Calculated properties

| Crystal | System | Functional | Remark | Result |
|---|---|---|---|---|
| platinum monogermanide/gallium arsenide (001) contact | - | r²SCAN | - | interfacial energy 0.66 J/m^2 |
| cubic LaMg (100) on chalcopyrite silver indium telluride (001) | - | r²SCAN+rVV10 | - | minimum interfacial distance 2.90 Å; interfacial dipole energy -2.43 eV |
| Pnma PdGe(011) on Fd-3m LiZn(100) | - | r²SCAN+rVV10 | - | work of separation 1.97 J/m^2; minimum interfacial distance 2.45 Å; Φ(film) − Φ(substrate) 1.30 eV |
| rhombohedral PdCoO2 (0001) deposited on stannite silver zinc tin sulfide (103) | - | r²SCAN+rVV10 with HSE06 band edges | this method failed a lab check: a barrier's change between two metals on one substrate | n-SBH 0.40 eV; p-SBH 0.93 eV |
| cubic yttrium dodecaboride (110) on pyrochlore gadolinium stannate (110) | - | r²SCAN+rVV10 | - | minimum interfacial distance 1.31 Å; interfacial dipole energy -0.18 eV |
| hafnium dihydride/aluminum phosphide (110) contact | - | r²SCAN | - | interfacial energy 0.88 J/m^2 |
| copper (111)/hafnium oxide (110) (polar orthorhombic hafnia structure) | - | r²SCAN+rVV10 with HSE06 band edges | - | n-SBH 2.81 eV |
| I4/mcm Mo2B(101) on Fd-3m La2Zr2O7(110) | - | r²SCAN+rVV10 | - | minimum interfacial distance 1.98 Å; interfacial dipole energy 1.22 eV |
| β-Al0.5In0.25Ga1.25O3/β-Al1.25In0.25Ga0.5O3 heterostructure (substrate: β-Ga2O3(010)) | - | a dielectric-dependent hybrid with spin–orbit coupling | this method failed a lab check: barrier for holes | valence band step from the second layer to the first layer 0.223 eV |
| TiRh3 on AlP(110) | - | r²SCAN | - | interfacial energy 0.32 J/m^2 |
| δ-NbN (100) on trigonal cadmium metaarsenate (10-10) | - | r²SCAN+rVV10 | this method failed a lab check: work of separation | work of separation 3.21 J/m^2 |
| 1L arsenene/1T-TaS2 | - | r²SCAN+rVV10 with HSE06 band edges | this method failed a lab check: a barrier's change between two contacts, against spectra | n-SBH 1.31 eV; p-SBH 0.795 eV |
| YGe/zinc oxide (0001) contact | - | r²SCAN | - | interfacial energy -5.11 J/m^2 |
| crystalline W3Rh/a-HfO2, interfacial oxygen 2 nm⁻² | - | r²SCAN | a learned potential made the glass | Φ_m of the separated electrode 5.090 eV; ideal work of separation with unrelaxed surfaces 2.767 J/m^2 |
| ScSb on 3C-SiC(001) | - | r²SCAN with HSE06 band edges | this method failed its lab check | n-SBH 0.54 eV; p-SBH 1.68 eV |
| orthorhombic CaAg (010) on monoclinic magnesium tungstate (010) | - | r²SCAN+rVV10 | this method failed a lab check: work of separation | work of separation 0.97 J/m^2 |
| Pnnm FeSe2(101) on Fd-3m ZnGa2O4(100) | - | r²SCAN+rVV10 | - | minimum interfacial distance 1.94 Å; interfacial dipole energy -0.48 eV |
| substitutional C on the N site at the TiN(111)/GaN(10-10) interface | sheet concentration of 3.03×10¹⁴ atoms/cm² | HSE | the contact is strongly strained; a lone dopant may differ; an idealized interface; the same calculation in r2SCAN failed its lab check on Si and Ge | energy for N-site substitution in the GaN interior with respect to the main interfacial site 1.82 eV; E(N site, GaN atomic layer 3) − E(main interface site) 1.11 eV; E(N site, TiN atomic layer 3) − E(main interface site) 0.00 eV; energy for N-site substitution in the TiN interior with respect to the main interfacial site -0.72 eV |
| cubic lutetium titanate (110) on 1:2 ordered perovskite barium magnesium niobate (11-20) | - | r²SCAN+rVV10 | - | work of separation 1.53 J/m^2; minimum interfacial distance 2.05 Å; interfacial dipole energy -0.41 eV |
| amorphous Ta0.6Si0.4O2.3 on Ge | - | dielectric-dependent PBE0 | a learned potential made the glass; this method failed its lab check | calculated forbidden gap width of the dielectric 6.379 eV |
| titanium nitride (001)/beryllium oxide (10−10) (wurtzite type) | - | r²SCAN+rVV10 | - | interface distance d_int 2.15 Å |
| Fm-3m MgO(100) on P63/mmc MoTe2(0001) | - | r²SCAN+rVV10 | - | work of separation 0.42 J/m^2; minimum interfacial distance 3.25 Å; interfacial dipole energy -0.01 eV |
| erbium arsenide/aluminum arsenide (001) contact | - | r²SCAN with HSE06 band edges | this method failed a lab check: a barrier's change between two contacts on one III–V crystal; this method failed a lab check: a barrier's change between two nitrides or other such compounds on Si or Ge; 4f levels left out | n-SBH 1.45 eV; p-SBH 0.54 eV |
| AgMg (110)/strontium orthotitanate (001) (K2NiF4 type) | - | r²SCAN+rVV10 with HSE06 band edges | - | n-SBH 0.37 eV |